yttrium scandium oxide YSc3O6 (Ia-3), Y 3d5/2 core level by HSE06 hybrid DFT -> E_B referred to the valence-band maximum (VBM) 152.69 eV
tetragonal scheelite bismuth vanadate, O 1s core level by HSE06 hybrid DFT -> E_B referred to the valence-band maximum (VBM) 526.95 eV
BiSbTe3 (P2/m), Te 3d core level, reference: NiTe2, in space group 164 by r2SCAN meta-GGA -> E_B referred to the valence-band maximum (VBM) 572.31 eV, core-electron binding energy shift (ΔCEBE) -0.31 eV, initial-state contribution to the binding energy shift -0.60 eV, final-state contribution to the core-level shift 0.29 eV
ordered CdTe0.875Se0.125 (F-43m), Se 3d core level, reference: 2H-NbSe2, in space group 194 by r2SCAN meta-GGA -> E_B referred to the valence-band maximum (VBM) 53.49 eV, core-electron binding energy shift (ΔCEBE) 0.39 eV, initial-state contribution to the binding energy shift -0.12 eV, final-state contribution to the core-level shift 0.51 eV
indium tungsten oxide In6WO12 (R-3), W 4f7/2 core level by HSE06 hybrid DFT -> E_B referred to the valence-band maximum (VBM) 32.35 eV
BaTi4O9 (Pmmn), O 1s core level by HSE06 hybrid DFT -> E_B referred to the valence-band maximum (VBM) 526.26 eV
4H-ZnS (P63mc), S 2p core level, reference: 2H-TaS2, in space group 194 by r2SCAN meta-GGA -> E_B referred to the valence-band maximum (VBM) 161.03 eV, core-electron binding energy shift (ΔCEBE) 0.22 eV, initial-state contribution to the binding energy shift -0.59 eV, final-state contribution to the core-level shift 0.81 eV
platinum tin sulfide PtSnS (Pca21), Sn 3d5/2 core level by HSE06 hybrid DFT -> E_B referred to the valence-band maximum (VBM) 481.97 eV